Simulation summary

tetragonal LiAu (space group P4/mmm, No. 123), 3 + 3 superlattice; AM05; volume 16.4 Å³/atom
trigonal AsSCl (space group P3m1, No. 156); r²SCAN+D3(BJ); hole mass (harmonic mean over directions) 0.959 m_e